Computed values

## a single Fe adatom at an A step (with a square microfacet) of Au(111)
transition-state theory on PBEsol with r2SCAN+rVV10's prefactor results
remark: the same calculation in r2SCAN+rVV10 missed its lab check on barriers; the adatom is metastable, as it's lower once it enters or rearranges the surface
terrace diffusion hop rate per path at 25 °C: 3.9e+10 s⁻¹
terrace diffusion hop rate per path at 100 °C: 8.6e+10 s⁻¹